First-principles data

compound & system & functional & remark & result \\
\hline
4H-SiC:Sn (P63mc, [Sn] = 1.0×10²¹ cm⁻³, 2.08% of C sites) & periodic array of neutral dopants, site beside 4 Si (hexagonal), at the undoped r2SCAN lattice, site symmetry 3m, no spin-orbit coupling & HSE06 on r²SCAN geometries & not checked against measurements; another form is close in energy, and other methods may prefer it & doping-induced conduction band edge shift (aligned at the host cores) -0.042 eV; band-unfolding weight of the CBM state 96 %; Sn-projected weight of the conduction-band edge 3.0 % \\
cubic SiC (3C, F-43m) with 3.12% of the silicon atoms replaced by indium (1.5×10²¹ cm⁻³) & periodic array of neutral dopants, at the undoped r2SCAN lattice, no spin-orbit coupling & LAK on r²SCAN geometries & not checked against measurements; its carriers are neither clearly free nor bound & doping-induced conduction band edge shift (aligned at the host cores) 0.096 eV; band-unfolding weight of the CBM state 97 %; In-projected weight of the conduction-band edge 3.2 %; CBM spin splitting (minority − majority) -0.001 eV \\
InGaZnO4 (R3m) with Se on 2.78% of the O sites (1.4×10²¹ cm⁻³) & crystal with Ga and Zn in separate layers, periodic array of neutral dopants, site beside 1 Ga and 3 Zn, at the undoped r2SCAN lattice, site symmetry m, no spin-orbit coupling & HSE06 on r²SCAN geometries & not checked against measurements; another form is close in energy, and other methods may prefer it & doping-induced conduction band edge shift (aligned at the host cores) 0.071 eV; band-unfolding weight of the CBM state 97 %; Se-projected weight of the conduction-band edge 1.4 % \\
R3m-phase InGaZnO4 doped on the Zn site at Hf/(Hf + Zn) = 25 at.% (3.1×10²¹ Hf atoms/cm³) & crystal with Ga and Zn in separate layers, periodic array of neutral dopants, at the undoped r2SCAN lattice, no spin-orbit coupling & HSE06 on r²SCAN geometries & not checked against measurements & doping-induced conduction band edge shift (aligned at the host cores) -0.595 eV; band-unfolding weight of the CBM state 98 %; Hf-projected weight of the conduction-band edge 2.1 % \\